First-principles data

Crystal; Theory; Remark; Reciprocal of the direction-averaged inverse hole effective mass [m_0]
scheelite ZrGeO4; GGA-PBEsol; doubtful; 1.459